Calculated properties

Formula	Symmetry	Method	Result
MgNiSi3	Cmmm, No. 65	r2SCAN	average volume of magnesium atoms by Bader partitioning 6.1 Å³; average volume of nickel atoms by Bader partitioning 16.5 Å³; average volume of silicon atoms by Bader partitioning 18.0 Å³
Ac3Ga5SnO14	P321, No. 150	r2SCAN	average volume of gallium atoms by Bader partitioning 8.6 Å³; average volume of actinium atoms by Bader partitioning 22.0 Å³; average volume of tin atoms by Bader partitioning 9.8 Å³; average volume of oxygen atoms by Bader partitioning 14.5 Å³
C16H28N6O16U2	P-1, No. 2	r²SCAN+rVV10	average volume of nitrogen atoms by Bader partitioning 10.9 Å³; average volume of hydrogen atoms by Bader partitioning 5.6 Å³; average volume of uranium atoms by Bader partitioning 14.4 Å³; average volume of carbon atoms by Bader partitioning 7.6 Å³; average volume of oxygen atoms by Bader partitioning 15.3 Å³
HfMnSi	Pnma	r2SCAN	average volume of hafnium atoms by Bader partitioning 14.2 Å³; average volume of manganese atoms by Bader partitioning 13.5 Å³; average volume of silicon atoms by Bader partitioning 19.2 Å³
SrLaPd	Cmcm, No. 63	r²SCAN+rVV10	average volume of strontium atoms by Bader partitioning 35.5 Å³; average volume of lanthanum atoms by Bader partitioning 37.9 Å³; average volume of palladium atoms by Bader partitioning 30.1 Å³
LiCa3Bi2H	Pnma, No. 62	r²SCAN+rVV10	average volume of lithium atoms by Bader partitioning 3.7 Å³; average volume of calcium atoms by Bader partitioning 15.5 Å³; average volume of bismuth atoms by Bader partitioning 55.1 Å³; average volume of hydrogen atoms by Bader partitioning 13.3 Å³
Bi2Se4Cl7	P-1, No. 2	r²SCAN+rVV10	average volume of bismuth atoms by Bader partitioning 20.9 Å³; average volume of selenium atoms by Bader partitioning 27.5 Å³; average volume of chlorine atoms by Bader partitioning 30.5 Å³
Ca3Ni3PdO8	R-3m, No. 166	r²SCAN+U	average volume of calcium atoms by Bader partitioning 11.0 Å³; average volume of nickel atoms by Bader partitioning 9.5 Å³; average volume of palladium atoms by Bader partitioning 11.0 Å³; average volume of oxygen atoms by Bader partitioning 12.8 Å³